Simulation summary

r2SCAN+rVV10 predicts that the reaction Al-N-H* + AlCl3 → Al-N-AlCl2* + HCl (next cycle's ligand exchange; following N-H* + AlMe3 → N-AlMe2* + CH4 and then N-AlMe2* + NH3 → N-AlMe(NH2)* + CH4 and then N-AlMe(NH2)* + NH3 → N-Al(NH2)2* + CH4; the grafted Al is bonded to one N and two NH2 of the surface) on β-phase Si3N4(0001) at coverages of 6.0 NH2 nm⁻² and 6.0 NH nm⁻² (1.50 nm² supercell) has a post-step minus pre-step surface dipole moment per cell (outward positive, any released gas excluded) of -1.01 e Å.

r2SCAN+rVV10 gives the etch step (*Si)2(*SiF)SiF + Cl2(g) → (*Si)2SiClF + *SiClF (Cl2 breaking the Si-Si dimer bond) on Si(100)-(2×1), with one F on each dimer atom (1.18 nm² cell) (remark: the molecule's second half may instead land elsewhere or escape) an outward supercell dipole with surface-bound products minus that of the starting surface of 0.16 e Å.

r2SCAN+rVV10 predicts that the etch step *GaF3 + *O + HF(g) + H2O(g) → *GaF3-F + *O-H + H2O(g) (HF splitting its H-F bond over GaF3 and O, with H2O as the proton's relay) on fluorinated β-Ga2O3(010), with 2.9 terminal F and 8.7 bridging F per nm² (1.37 nm² cell) (remark: the surface is metastable, as it has a lower form) has a post-reaction outward dipole of the simulation cell minus that of the pre-reaction surface (any gas-phase product excluded) of -0.38 e Å.

r2SCAN+rVV10 predicts that the etch step (*C)3Si• + FNO(g) → (*C)3SiF + NO(g) (the dangling bond taking F from FNO) on SiC (4H polytype, (0001) surface, each top Si singly H-terminated) (0.98 nm² surface cell) (remark: on the hexagonally stacked one of this polytype's two terraces) has a post-reaction outward dipole of the simulation cell minus that of the pre-reaction surface (any gas-phase product excluded) of -0.09 e Å.

r2SCAN+rVV10 predicts that the etch step (*Ge)GeH3 + *Ge-H → *Ge + *Ge + GeH4(g) (GeH4 leaving, with a neighbour's H; once the site has reacted with 2 H2) on Ge(111), with one H on each top Ge atom (1.25 nm² cell) (remark: may include the relief of strain in an etched pit) has a post-reaction outward dipole of the simulation cell minus that of the pre-reaction surface (any gas-phase product excluded) of -0.01 e Å.

r2SCAN+rVV10 gives the etch step (*O)3Si(OH) + H2O(g) → (*O)2Si(OH)2 + *OH (H2O breaking the Si-O back bond, with a neighbouring group of the surface as the proton's relay) on a-SiO2 with a free-OH surface coverage of 1.4 groups/nm² (surface Si with pre-reaction bonds to O of 1.62, 1.63, 1.65 and 1.66 Å, of which the 1.63 Å one breaks, lateral cell area 1.45 nm²) (remark: one patch of a glass that a learned potential made; one site of one small amorphous model; other bonds change too; the surface is metastable, as it has a lower form) an outward supercell dipole with surface-bound products minus that of the starting surface of 0.33 e Å.

r2SCAN+rVV10 gives a neutral N atom on C's site in H-covered diamond(111) (0.88 nm² supercell) (remark: a carrier lies partly on the slab's underside) a change in the cell's outward dipole (with N in the top atomic layer, without that site's H, from the slab with N in the eighth atomic layer) of -0.20 e Å.

r2SCAN+rVV10 gives the reaction InMe3 → InMe2* + Me* (dissociative adsorption) on clean monoclinic ZrO2 (-111) surface (1.33 nm² supercell) (remark: the saddle may be that of another motion) a change in the slab's outward dipole per supercell on going from the initial surface to the saddle point of 0.29 e Å.

r2SCAN+rVV10 predicts that the etch step HF(g) → F (on 1 Ga) + H (on 1 As) (HF splitting its H-F bond, starting over Ga and As) on bare In0.5Ga0.5As(110) (1.46 nm² cell) (remark: the alloy is an ordered stand-in) has a μ⊥(TS) − μ⊥(initial surface) per cell, positive toward the vacuum of -0.06 e Å and an outward supercell dipole with surface-bound products minus that of the starting surface of -0.16 e Å.

r2SCAN+rVV10 gives the reaction ZnEt2 → ZnEt* + Et* (dissociative adsorption) on bare Cu2O(111) (1.24 nm² supercell) (remark: the reference surface relaxed to a lower form) an outward dipole moment change of the cell, from the pre-step surface to the adsorbed products of 0.49 e Å.

r2SCAN+rVV10 predicts that the reaction Te (adatom) + P (top layer) → Te (top layer) + P (adatom) (incorporation of an adatom) on clean GaP(110) (1.25 nm² cell) has a change in the cell's outward dipole (with Te in the top layer, and the P atom that it displaced as an adatom nearby, from the slab with Te as an adatom) of -0.05 e Å.

r2SCAN+rVV10 gives the etch step *NH + HBr(g) → Br (held as an anion, near the surface but with no covalent bond to it) + *NH-H (HBr splitting its H-Br bond) on (10-10)-oriented GaN with one Ga–NH2 bond per surface Ga and one N–H bond per surface N (0.99 nm² surface cell) (remark: the saddle covers only a later part of the step; the saddle may be that of another motion) a μ⊥(TS) − μ⊥(initial surface) per cell, positive toward the vacuum of -0.69 e Å.

r2SCAN+rVV10 gives the reaction O-H* + Al2Me6 → O-Al2Me5* + CH4 (first ligand exchange) on hydroxylated α-Al2O3(0001), with 15.3 bridging OH per nm² (1.37 nm² cell) a post-step minus pre-step surface dipole moment per cell (outward positive, any released gas excluded) of -0.74 e Å.

r2SCAN+rVV10 predicts that the reaction Sb2(g) → Sb2* (adsorption of a growth species) on clean AlAs(110) (1.36 nm² cell) has a change in the cell's outward dipole (with the molecule adsorbed, from the slab before adsorption) of 0.06 e Å.

r2SCAN+rVV10 gives the etch step (*Ge)2GeCl2 → the surface without it + GeCl2(g) (GeCl2 leaving; once the site has reacted with 1 HCl) on Cl-terminated Si0.5Ge0.5(100)-(2×1) with one Cl per dimer atom (at the Ge that starts bonded to Cl at 2.17, Cl at 2.18, Ge at 2.45 and Ge at 2.46 Å, whose 2.45 Å bond breaks, whose 2.46 Å bond breaks, 1.22 nm² cell) (remark: includes the strain of a crowded layer; one random arrangement of the alloy) a post-reaction outward dipole of the simulation cell minus that of the pre-reaction surface (any gas-phase product excluded) of 0.08 e Å.

r2SCAN+rVV10 gives the reaction O-H* + Sn(iPr)(NMe2)3 → O-Sn(iPr)(NMe2)2* + HNMe2 (first ligand exchange) on a-InGaZnO4 slab with a surface OH concentration of 6.9 per nm² (1.16 nm² supercell) (remark: one patch of a glass that a learned potential made) a post-step minus pre-step surface dipole moment per cell (outward positive, any released gas excluded) of 0.55 e Å.

r2SCAN+rVV10 predicts that a neutral Al atom on Si's site in hydrogen-covered Si(001) (2×1 reconstruction, lateral strain −3.0%) (2.22 nm² supercell) has a change in the cell's outward dipole (with Al in the top atomic layer, from the slab with Al in the ninth atomic layer) of -0.18 e Å, a change in the cell's outward dipole (with Al in the second atomic layer, from the slab with Al in the ninth atomic layer) of -0.05 e Å, a change in the cell's outward dipole (with Al in the third atomic layer (between the dimer rows), from the slab with Al in the ninth atomic layer) of -0.14 e Å, a change in the cell's outward dipole (with Al in the third atomic layer (under a dimer row), from the slab with Al in the ninth atomic layer) of -0.22 e Å, a change in the cell's outward dipole (with Al in the fourth atomic layer (between the dimer rows), from the slab with Al in the ninth atomic layer) of -0.02 e Å and a change in the cell's outward dipole (with Al in the fourth atomic layer (under a dimer row), from the slab with Al in the ninth atomic layer) of -0.10 e Å.

r2SCAN+rVV10 predicts that the reaction In(CH3)3(g) → In(CH3)2* + CH3* (dissociative adsorption; In(CH3)2 goes to the P atom and CH3 to the In atom) at two bonded surface atoms (bare In and bare P) on bare (110) face of InP (1.47 nm² supercell) (remark: other bonds change too) has a change in the slab's outward dipole per supercell on going from the initial surface to the saddle point of 0.18 e Å.

r2SCAN+rVV10 gives the reaction Zn (adatom) + Ga (top layer) → Zn (top layer) + Ga (adatom) (incorporation of an adatom) on clean GaP(110) (1.25 nm² cell) a change in the cell's outward dipole (with Zn in the top layer, and the Ga atom that it displaced as an adatom nearby, from the slab with Zn as an adatom) of 0.04 e Å.